Simulation summary

Calculations on Ca<sub>2</sub>LaNbO<sub>6</sub> in R3, rhombohedral (-2% biaxial strain parallel to (0001)) with LDA yield a computed bandgap energy of 3.75 eV.

Calculations on Lu<sub>2</sub>AsBi in R-3m, rhombohedral with HISS+SOC yield a computed bandgap energy of 0.00 eV.

With r²SCAN, we obtain for GaO in Immm a lowest zone-centre optic mode frequency (negative when imaginary) of 155.8 cm-1, an average lattice thermal conductivity at 300 K of 16.68 W/(m K) and an average κ<sub>L</sub> at 300 K (isotopically pure) of 16.79 W/(m K).

With r²SCAN, we obtain for Ti5Fe in P4/mmm (remark: without LO-TO splitting) a highest phonon wavenumber at q = 0 (without LO–TO splitting) of 320 cm-1.